Computed values

Within ωB97M-V//ωB97X-D3(BJ), the formation of SiCl$_3$ and HF from SiHCl$_3$ and a free F atom via gas-phase abstraction is found to have a H(products) − H(reactants) at 298 K of -172.3 kJ/mol, a Δ$_r$G(100 °C, 1 bar) of -180.0 kJ/mol, a Δ$_r$G(200 °C, 1 bar) of -182.1 kJ/mol, a Δ$_r$G(300 °C, 1 bar) of -184.0 kJ/mol and a Δ$_r$G(400 °C, 1 bar) of -185.9 kJ/mol.

the exchange reaction RuOF$_4$(g) + SiH$_2$Cl$_2$(g) → RuOClF$_3$(g) + SiH$_2$ClF(g) was studied in ωB97M-V//ωB97X-D3(BJ) (remark: not checked against measurements), where its H(products) − H(reactants) at 298 K equals -81.2 kJ/mol, its Δ$_r$G(100 °C, 1 bar) equals -87.0 kJ/mol, its Δ$_r$G(200 °C, 1 bar) equals -88.5 kJ/mol, its Δ$_r$G(300 °C, 1 bar) equals -90.0 kJ/mol and its Δ$_r$G(400 °C, 1 bar) equals -91.5 kJ/mol.

Within PBE0-D3(BJ)//ωB97X-D3(BJ), the gas-phase abstraction Ir(EtCp)(CO)2 + H → Ir(cyclo[C(CH2CH2)CHCHCHCH])(CO)2 + H2 (remark: the same calculation in ωB97M-V missed its lab check on transition metals' reaction enthalpies) is found to have a H(products) − H(reactants) at 298 K of -5.7 kJ/mol.

the gas-phase ligand exchange Ni(acac)2 + Al(CH3)3 → Ni(acac)(CH3) + Al(acac)(CH3)2 (acac: acetylacetonate) was studied in r2SCAN-D4//ωB97X-D3(BJ) (remark: not checked against measurements; a ground state's spin is unsure), where its H(products) − H(reactants) at 298 K equals -71.5 kJ/mol.